Task: estimate the PBE result for the FeNiB$_2$(100) surface (Pmn2$_1$) (4.6 Å thick film) (remark: doubtful).
Answer: work function 5.06 eV

Task: estimate the LDA result for a sheet of Y2C2IBr (remark: doubtful).
Answer: work function 4.59 eV